Computed values

According to r2SCAN, In8SiGe3O4 in C2 has a mean interatomic distance between germanium and its 4 nearest neighbouring atoms of 2.598 Å and a mean interatomic distance between silicon and its 4 nearest neighbouring atoms of 2.571 Å.
According to r²SCAN+SOC, the point defect Ta_{Nb} (site 8 of 8) in ordered NbAs0.375P0.625 in Pmm2 (6.25% Ta) has an electronic DOS in a window of about ±0.4 eV centered on the Fermi energy of 0.240 states/eV per atom.
At the r²SCAN+D3(BJ) level, the point defect Sn_{Cu} in CuC2N3 (copper(I) dicyanamide) in Cmcm (1 in 6) shows a substitution energy of 1.44 eV.
At the r²SCAN+rVV10 level, the NiIrSi (110) surface in F-43m (11.5 Å film) shows a surface energy of 2.54 J/m2.
At the N12-SX level, the alpha-uranyl oxide (10-10) surface in P-3m1 (13.0 Å film) shows a valence band maximum below the vacuum level of 8.39 eV.
According to r²SCAN+rVV10, Nb substituting for Mo in W3MoSe4Te4 in P-6m2 (1 in 4) has an a of 3.432 Å, a c-axis length of 27.20 Å, a mean dopant-site bond length (CN = 6) of 2.585 Å and a lattice volume change on a per-atom basis of 0.215 %.
At the r2SCAN level, La2YLuO6 in R3 shows a D_calc of 6.711 g/cc, an average nearest-neighbor distance ⟨d_NN⟩ of 2.260 Å, an a of 5.943 Å, a c-axis length of 15.47 Å, a mean interatomic distance between lutetium and its 6 nearest neighbouring atoms of 2.256 Å and a mean interatomic distance between yttrium and its 6 nearest neighbouring atoms of 2.296 Å.
According to SevenNet-0 (machine-learned potential), W5Nb2 in R-3m has a wavenumber of the lowest-lying optical phonon at the Brillouin zone centre (negative if imaginary) of 67.87 cm-1.
At the HSE12s level, the (10-10) surface of Zr3PtCu2Al3 in P-62m (22.7 Å film) (remark: doubtful: it includes the strain energy of another functional's geometry) shows a surface energy of 2.17 J/m2.
At the optB88-vdW level, the ZrYHCl (11-20) surface in R3m (5.3 Å film) (remark: doubtful: it includes the strain energy of another functional's geometry) shows a surface energy of 0.92 J/m2.
At the GW (G0W0@r²SCAN) level, Ba3Ti2O7 in I4/mmm shows a calculated band-gap energy of 3.53 eV.
According to r2SCAN, BiIr2O6 in P-31m (remark: not the ground state) has an a of 5.277 Å, a c-axis length of 4.781 Å, a D_calc of 9.929 g/cc, an average nearest-neighbor distance ⟨d_NN⟩ of 2.021 Å and a mean interatomic distance between bismuth and its 6 nearest neighbouring atoms of 2.354 Å.
At the PBEsol+SOC level, K2NiCl4 in I4/mmm shows a magnetic moment per atom of 0.12 μB/atom.
According to HSE06+D3(BJ), the point defect Br_{I} (site 3 of 3) in LuSbI6 in C2 (1 in 24) has a calculated largest E_g near the Fermi energy of 3.128 eV and a calculated energy of the lowest unoccupied state relative to the highest occupied state of 3.128 eV.
According to r2SCAN, the Rh8W (110) surface in I4/mmm (11.4 Å film) has an average nearest-neighbor distance ⟨d_NN⟩ of 2.632 Å, a vertical distance between the film's topmost and bottommost nuclei of 9.381 Å and a minimum distance between any two atoms of 2.615 Å.
At the r2SCAN level, the point defect Si_{Al} in AlRuTi6C4 in P-6m2 (1 in 4) shows a substitution energy of -0.31 eV.